Calculations on WMoO6 [P4mm] with PBEsol yield an enthalpy of formation of -2.12 eV/atom.

Calculations on monoclinic Au2 Cu1 Pt3 [C2/m] with PBE yield an enthalpy of formation of -0.04 eV/atom.